At the DFT-r2SCAN level, monoclinic MgPH (C2, monoclinic) shows a r2SCAN gap without the coupling of 2.50 eV.
When MoO3 (Pnma) is measured, the optical gap is 3.05 eV. According to DFT-r2SCAN, triclinic MoO3 (molybdenum trioxide) (P-1, triclinic) has a r2SCAN gap without the coupling of 2.03 eV.
According to DFT-r2SCAN, cubic CsPaSe3 (Pm-3m, cubic) has a r2SCAN gap without the coupling of 1.08 eV.
At the DFT-r2SCAN level, monoclinic AgMgInSe3 (Cm, monoclinic) shows a r2SCAN gap without the coupling of 0.69 eV.
According to DFT-r2SCAN, trigonal KPtAtO6 (P312, trigonal) has a r2SCAN gap without the coupling of 1.13 eV.
At the DFT-r2SCAN level, rhombohedral K2TlSc3F12 (R-3m, rhombohedral) shows a r2SCAN gap without the coupling of 5.50 eV.
According to DFT-r2SCAN, monoclinic Ba2GeO2S2 (P21/m, monoclinic) has a r2SCAN gap without the coupling of 3.30 eV.
At the DFT-r2SCAN level, Li4Zn(NH2)6 (C2221) shows a r2SCAN gap without the coupling of 3.36 eV.